## AlCo4GaU4 in P4/m, tetragonal, element: H
r²SCAN results
computed bandgap of the H-filled structure: 0.00 eV